{"formula": "Hf3NbO8", "sg": "Cmmm", "xc": "MACE-MPA-0 (machine-learned potential)", "V/N [Å3/atom]": 10.8}
{"formula": "FeMnNi2", "sg": "Pmmm", "xc": "MACE-MPA-0 (machine-learned potential)", "V/N [Å3/atom]": 11.6}